First-principles data

We ran scalar-relativistic MP2 on a neutral Sc atom interacting with a neutral Mn atom in vacuum (lowest electronic state found, spin-unrestricted) (remark: unlike r2SCAN's) and found that its net number of unpaired electrons at 1.3 Å is 0.00 and its net number of unpaired electrons at 2 Å is 0.00.
We ran scalar-relativistic ωB97M-V on an isolated pair of neutral Ne and Zr atoms (lowest electronic state found, spin-unrestricted) (remark: unlike r2SCAN's) and found that its net number of unpaired electrons at 2 Å is 2, its net number of unpaired electrons at 2.2 Å is 2, its net number of unpaired electrons at 2.4 Å is 2, its net number of unpaired electrons at 2.6 Å is 2 and its net number of unpaired electrons at 2.8 Å is 2.
When a neutral Ga atom interacting with a neutral Sb atom in vacuum (lowest electronic state found, spin-unrestricted) is calculated with scalar-relativistic ωB97M-V (remark: unlike r2SCAN's), the net number of unpaired electrons at 0.4 Å is 2.
We ran scalar-relativistic ωB97M-V on an isolated pair of neutral Si and Ag atoms (lowest electronic state found, spin-unrestricted) (remark: unlike r2SCAN's) and found that its net number of unpaired electrons at 1.4 Å is 1 and its net number of unpaired electrons at 1.5 Å is 1.
When a neutral Be atom interacting with a neutral P atom in vacuum (lowest electronic state found, spin-unrestricted) is calculated with scalar-relativistic r2SCAN, the net number of unpaired electrons at 0.3 Å is 1, the net number of unpaired electrons at 0.35 Å is 1, the net number of unpaired electrons at 0.4 Å is 1, the net number of unpaired electrons at 0.45 Å is 1, the net number of unpaired electrons at 0.5 Å is 1 and the net number of unpaired electrons at 0.6 Å is 1.
We ran scalar-relativistic r2SCAN on a neutral Cu atom interacting with a neutral Ba atom in vacuum (lowest electronic state found, spin-unrestricted) and found that its net number of unpaired electrons at 2.2 Å is 1 and its net number of unpaired electrons at 2.4 Å is 1.
When a neutral Y atom interacting with a neutral Mo atom in vacuum (lowest electronic state found, spin-unrestricted) is calculated with scalar-relativistic MP2 (remark: less sure, as one determinant describes the pair poorly; unlike r2SCAN's), the net number of unpaired electrons at 2 Å is 1.
We ran scalar-relativistic r2SCAN on a neutral C atom interacting with a neutral Tl atom in vacuum (lowest electronic state found, spin-unrestricted) and found that its net number of unpaired electrons at 1.1 Å is 1, its net number of unpaired electrons at 1.2 Å is 1, its net number of unpaired electrons at 1.3 Å is 1, its net number of unpaired electrons at 1.4 Å is 1, its net number of unpaired electrons at 1.5 Å is 1 and its net number of unpaired electrons at 1.6 Å is 1.